Computed values

When the reaction Ru(acac)3* → Ru(acac)2* + acac* on Al-terminated RuAl(100) precovered with 11.2 H per nm² (1.61 nm² cell, acac: acetylacetonate) is calculated with harmonic transition-state theory on optB88-vdW//rev-vdW-DF2 (remark: the same calculation in rev-vdW-DF2 missed its lab check on clean surfaces' barriers; may be too fast, as any rise to the separated fragments isn't counted), the log10 of the forward rate constant in s⁻¹ (200 °C) is 6.8, the log10 of the forward rate constant in s⁻¹ (300 °C) is 8.1 and the log10 of the forward rate constant in s⁻¹ (400 °C) is 9.0.
We ran B3LYP-D4/C-PCM with no outer waters on [Co(C₂H₃N₃)₂(H₂O)₄]3+ (solvent: water) (octahedral, singlet, ligand bound by 2 ring N, protonated at ring N ×2; ligand, in any protonation state: 1,2,4-triazole) and found that its O-H bond length of the most positive H is 0.975 Å, its zero-point energy is 606.1 kJ/mol and its coordination number of Co is 6.